Simulation summary

Formula, Symmetry, Theory, Result
AuCa, "Cmcm, no. 63", DFT-LDA, mean atomic volume 23.6 Å3/atom
KAgH2, "R3m, no. 160", vdW-DF3-opt2, hole conductivity effective mass (directional harmonic mean) 0.898 m0